Simulation summary

compound & space group & functional & result \\
\hline
ZnIr$_2$Ni$_8$ & C2/m, no. 12 & r2SCAN & minimum Ni–Ni interatomic distance 2.44 Å; d$_{NN}$(Ni–Ir) 2.48 Å; d$_{NN}$(Ni–Zn) 2.51 Å \\
CuMgLa & P$\bar{6}$2m, no. 189 & r2SCAN & wavelength of the dip in R(λ) 410 nm; R at the reflectance dip 46 % \\